Calculated properties

[r²SCAN+rVV10] Fm-3m Al(100) on Fm-3m CaSe(100) (remark: this method failed a lab check: work of separation): work of separation per unit area = 0.559 J m-2
[r²SCAN+rVV10] P6/mmm TaB2(0001) on P63/mmc GaSe(0001), fit 2 (remark: this method failed a lab check: work of separation): work of separation per unit area = 1.54 J m-2